First-principles data

We ran PBE+U on AgCr3F10 [P63mc] and found that its lattice constant a is 7.000 Å and its lattice constant c is 10.38 Å.